Calculated properties

Calculations on trigonal YScCu2O4 (P-3m1) with mBJ (remark: doubtful) yield a hole effective mass m_h* harmonically averaged over directions of 4.180 m₀.
With r²SCAN, we obtain for cubic Sc3FeIn (Pm-3m) a formation energy per atom of 0.0 eV/atom.
Calculations on rhombohedral ordered Ga0.375Al0.625P0.125As0.875 (R3m) (at 3 GPa) with PBEsol yield an atomic volume of 22 Å3/atom.
With HSE06+D3(BJ), we obtain for triclinic C26H17I2NO4 (P-1) a calculated VBM–CBM gap of 3.9 eV.